Calculated properties

At the HSE06 level, Sc6Te5BrS6 [Imm2] (middle pair) shows a density of states within about 0.4 eV of the Fermi energy of 0.250 states/eV per atom.
At the r2SCAN level, a Cd(In) center (site 1 of 2) in CaIn6Sn [P4/mmm] (1 in 24) (remark: doubtful) shows a density of states within about 0.4 eV of the Fermi energy of 0.405 states/eV per atom.
At the BEEF-vdW level, CoPt2Pd [P4/mmm] shows a density of states within about 0.2 eV of the Fermi energy of 0.964 states/eV per atom, an average band velocity magnitude at E_F of 4.194 10⁵ m/s, a spin polarization near the Fermi level of -41.32 % and a maximum spin magnetic moment on a single atom of 2.006 μ_B.
According to LDA, a (110) slab of InGaAsSb [P4mm] (16.1 Å film) (remark: doubtful: it includes the strain energy of another functional's geometry) has a specific surface energy of 0.36 J/m^2.
According to PBEsol, a (10-10) slab of Rh2Co [P-3m1] (9.1 Å film) has a density of states within about 0.2 eV of the Fermi energy of 1.500 states/eV per atom, a spin polarization near the Fermi level of -14.63 % and a maximum spin magnetic moment on a single atom of 1.911 μ_B.
According to r2SCAN, a neutral V(Se) center in a sheet of Ta5Se2 (28-atom cell) has a geometric thickness (center to center of the outermost atoms) of 8.926 Å, a mean outward relaxation of the nearest neighbours around the defect of -0.030 Å and a largest displacement of a host atom of 0.090 Å.
According to HSE06, Cs2PtSSe [Imm2] has a calculated max. energy gap near E_F of 2.198 eV and a calculated gap between the highest occupied and lowest unoccupied levels of 2.198 eV.
According to PBEsol, the (010) surface of Hf2CuGe [P21/m] (3.7 Å film) has a vacuum work function of 3.86 eV.
At the PBEsol level, a neutral V(C) center in Mn4AuC2As [P-6m2] (32-atom cell) shows a density of states within about 0.4 eV of the Fermi energy of 0.602 states/eV per atom, a spin polarization near the Fermi level of -13.73 %, a total magnetization of the cell of 34.46 μ_B and a maximum spin magnetic moment on a single atom of 2.647 μ_B.
According to r2SCAN, a (010) slab of Zr3Ru2Si4 [C2/m] (6.0 Å film) has a vacuum work function of 4.26 eV.
At the HISS level, a (10-11) slab of hexagonal TaB2 (16.6 Å film) shows a density of states within about 0.2 eV of the Fermi energy of 0.215 states/eV per atom.
At the LDA level, a (11-20) slab of ZnInAsSe [R3m] (16.7 Å film) shows a valence band maximum below the vacuum level of 5.28 eV.
According to WC, a (010) slab of TiTaAl4 [Cmcm] (12.2 Å film) has a vacuum work function of 3.97 eV.
According to HSE06, a neutral Au-on-Na antisite (6-fold site) in Na2AuSn3 [P63/mmc] (24-atom cell) has a calculated gap between the highest occupied and lowest unoccupied levels of 0.000 eV.
At the PBEsol level, a Pt(Mg) center in cubic MgO2 (6.25% Pt) (remark: doubtful: the cell's symmetry or starting geometry may have kept it from a lower structure) shows a total magnetization of the cell of 2 μ_B and a maximum spin magnetic moment on a single atom of 1.144 μ_B.
According to r2SCAN-L, a thin (110)-oriented layer of Zr2TiCu (about 11 Å thick, with Au for the outermost Cu) has a density of states within about 0.2 eV of the Fermi energy of 1.120 states/eV per atom.
At the r2SCAN level, a (101) slab of CoNi5 [P4/mmm] (11.9 Å film) shows an average nearest-neighbor distance ⟨d_NN⟩ of 2.405 Å, a geometric slab thickness excluding atomic radii of 10.95 Å and a minimum atomic pair distance r_min of 2.343 Å.
According to HSE06, Mo2As3 [C2/m] (remark: doubtful: it includes the strain energy of another functional's geometry) has a formation enthalpy of -0.33 eV/atom.
At the HISS+SOC level, CsRbAg6TeS3 [Cm] shows an atomic volume of 33.7 A^3/atom.
According to SevenNet-0 (machine-learned potential), Fe substituting for Co (site 2 of 2) in RhCo2Ni3Al6 [Amm2] (1 in 4) has a substitution energy of 0.32 eV.
At the r2SCAN+SOC level, the (110) surface of TiTa2 [I4/mmm] (13.9 Å film) shows a calculated bandgap energy of 0.00 eV.
At the r2SCAN level, a neutral Nb(Ta) center (site 2 of 2) in TaNb2P3 [Cm] (48-atom cell, from the pure elements) shows a formation enthalpy of -0.17 eV.
At the PET-MAD-S 1.6 (machine-learned potential) level, Pd5Pt3Si [Imm2] shows a formation enthalpy of -0.21 eV/atom.
At the optB88-vdW level, a Ga(Sn) center (site 2 of 3) in Sn3Ge4Se2Te5 [Cm] (1 in 9) (remark: doubtful: it includes the strain energy of another functional's geometry) shows a substitution energy of 0.23 eV.
At the HSE06 level, a (110) slab of La8AgCu2 [C2/m] (14.9 Å film) shows a density of states within about 0.2 eV of the Fermi energy of 0.899 states/eV per atom.
At the LDA level, 3R-CaGe2 [R-3m] shows a density of states within about 0.2 eV of the Fermi energy of 0.199 states/eV per atom and an average band velocity magnitude at E_F of 4.595 10⁵ m/s.
At the LDA (VWN) level, a neutral Al(Y) center in YRhAl5 [P4/mmm] (56-atom cell) shows a density of states within about 0.4 eV of the Fermi energy of 0.300 states/eV per atom.
According to HSE06, a neutral V(P) center (site 1 of 3) in InAlB2P4 [Pmm2] (32-atom cell, from the pure elements) (remark: doubtful: it includes the strain energy of another functional's geometry) has a formation enthalpy of 2.85 eV.
At the PET-OMat-S (machine-learned potential) level, a Lu(Ti) center in geikielite (MgTiO3) (1 in 8) shows a substitution energy of 1.02 eV.
At the mBEEF level, Sc10TaGe5 [Amm2] (middle pair) (remark: doubtful: it includes the strain energy of another functional's geometry) shows a defect–defect interaction energy (negative if attractive) of 0.186 eV.
At the r2SCAN level, Pd3Se4 [C2/m] shows a density of states within about 0.4 eV of the Fermi energy of 0.483 states/eV per atom, a Hill shear modulus of 23.99 GPa, a Young's modulus (Voigt–Reuss–Hill average) of 65.46 GPa, a VRH Poisson's ratio of 0.364, a v_L (polycrystal) of 3.834 km s⁻¹ and a polycrystalline transverse sound velocity of 1.772 km s⁻¹.
At the PBEsol level, a neutral V(Cr) center in Ta2CrFe3 [R-3m] (24-atom cell) shows a density of states within about 0.4 eV of the Fermi energy of 1.267 states/eV per atom, a spin polarization near the Fermi level of -8.93 %, a total magnetization of the cell of 8.167 μ_B and a maximum spin magnetic moment on a single atom of 0.976 μ_B.